Calculated properties

Task: estimate the ωB97M-V/SMD//B3LYP-D4 result for neutral aqueous hydrolysis of Si(OSiH3)(OH)2–OSiH3 (a cluster mimicking SiO2) at the Si–O bond (6 additional explicit water molecules, pure water, associative mechanism) (remark: this method missed its lab check; in ωB97M-V/SMD it lies below a neighboring minimum, so is no barrier from that side).
Answer: Gibbs free energy of the first transition state (Si-O bond formation and H transfer) relative to the separated reactants at 25 °C 73.4 kJ/mol and free energy at 25 °C of the third activated complex (cleavage of the Si-O bond) with the separated reactants taken as zero 69.1 kJ/mol

Q: What does r2SCAN-D4/SMD//B3LYP-D4 give for the aqueous cleavage of the Y-O bond of Y(OH)2(H2O)-OY(OH)2(H2O) (a cluster model of Y2O3) by F⁻ (3 further explicit waters, etchant at 1 mol/L, a path on which the metal first binds the new group) (remark: this method missed its lab check; includes the metal's uptake of water; the metal may hold too few waters; forms with a further bridge, which can be much lower, were left out)?
A: The activation free energy from the separated reactants to the first transition state (Y–F bond formation) at 25 °C is -34.0 kJ/mol and the Gibbs free energy of the product complex relative to the separated reactants at 25 °C is -50.3 kJ/mol.

Q: What does ωB97M-V/C-PCM//B3LYP-D4 give for the aqueous oxidation of the Si-Si bond of SiH2(OH)-SiH3 (a cluster model of silicon) by H2O2 with F⁻ (3 further explicit waters, etchant at 1 mol/L, its parts already together, multistep oxidation) (remark: this method missed its lab check; the vibrations don't confirm a saddle)?
A: The Gibbs free energy of the first transition state (Si-O bond formation and H transfer) relative to the separated reactants at 25 °C is 49.7 kJ/mol.

Task: estimate the ωB97M-V/SMD//B3LYP-D4 result for HF attack on a SiF3-OSiH3 cluster representing SiO2 with Si–O bond rupture in aqueous medium (6 additional explicit H₂O, etchant at 1 mol L⁻¹, associative reaction path) (remark: this method missed its lab check; no saddle was found, so a constrained structure stands in for it).
Answer: activation free energy from the separated reactants to the first transition state (Si–F bond formation) at 25 °C 31.9 kJ/mol